Al3LuC3 [No. 194] / HSE06 + SOC / undoped conductivity over relaxation time (a, 300 K) 2.5e-06 ×10¹⁸ per Ω m s / undoped conductivity over relaxation time (c, 300 K) 4.3e-06 ×10¹⁸ per Ω m s
beta-K2Te2 [P63/mmc] / r²SCAN + SOC (remark: The undoped crystal's own electrons and holes change the coefficient by 10 μV/K or more up to 10¹⁹ per cm³ at 900 K, and the second set's often at heavier doping and lower temperature too. Those values hang on the gap, and on giving electrons and holes the same relaxation time. r2SCAN usually makes a gap too narrow. HSE06 gives these bands a gap of 1.19 eV) / undoped conductivity over relaxation time (c, 900 K) 0.069 ×10¹⁸ per Ω m s
InS [P63/mmc] / r²SCAN + SOC / undoped conductivity over relaxation time (600 K) 1.6e-05 ×10¹⁸ per Ω m s
Sn3Bi2Se6 [No. 166] / HSE06 + SOC / undoped conductivity over relaxation time (c, 300 K) 0.52 ×10¹⁸ per Ω m s / undoped conductivity over relaxation time (c, 600 K) 1.9 ×10¹⁸ per Ω m s / undoped conductivity over relaxation time (c, 900 K) 3.1 ×10¹⁸ per Ω m s
β-HfNBr [R-3m] / r²SCAN + SOC / undoped conductivity over relaxation time (900 K) 2e-05 ×10¹⁸ per Ω m s
Sb4S3 [No. 166] / r²SCAN + SOC (remark: The undoped crystal's own electrons and holes change the coefficient by 10 μV/K or more up to 10²⁰ per cm³ at 300 K, up to 10²¹ at 600 K and up to 10²¹ at 900 K, and the second set's often at heavier doping and lower temperature too. Those values, of which some even have their sign reversed, hang on the overlap, and on giving electrons and holes the same relaxation time. r2SCAN can close a real gap. HSE06 gives these bands no gap) / undoped conductivity over relaxation time (c, 300 K) 2.8 ×10¹⁸ per Ω m s / undoped conductivity over relaxation time (c, 600 K) 2.4 ×10¹⁸ per Ω m s / undoped conductivity over relaxation time (c, 900 K) 2.6 ×10¹⁸ per Ω m s
SnCu2O3 [No. 44] / HSE06 + SOC / undoped conductivity over relaxation time (300 K) 8.1 ×10¹⁸ per Ω m s / undoped conductivity over relaxation time (600 K) 11 ×10¹⁸ per Ω m s / undoped conductivity over relaxation time (900 K) 15 ×10¹⁸ per Ω m s
WMo3S8 [P-6m2] / r²SCAN + SOC (remark: The undoped crystal's own electrons and holes change the coefficient by 10 μV/K or more up to 10¹⁸ per cm³ at 900 K, and the second set's often at heavier doping and lower temperature too. Those values hang on the gap, and on giving electrons and holes the same relaxation time. r2SCAN usually makes a gap too narrow) / undoped conductivity over relaxation time (c, 600 K) 0.00015 ×10¹⁸ per Ω m s / undoped conductivity over relaxation time (c, 900 K) 0.0067 ×10¹⁸ per Ω m s